DFT results

1. Al3N4Y in Cm, #8, substitutional Bi on the Al site, atomically ordered alloy, substitution at the 2a Wyckoff site, 4 neighbouring N atoms, average site–N distance 1.96 Å: DFT-r2SCAN Bader charge of the Bi atom (defect charge +2) 1.78 e, Bader charge of the Bi atom (defect charge +1) 1.49 e, Bader charge of the Bi atom (defect charge 0) 1.31 e, Bader charge of the Bi atom (defect charge -1) 0.77 e, Bader charge of the Bi atom (defect charge -2) 0.34 e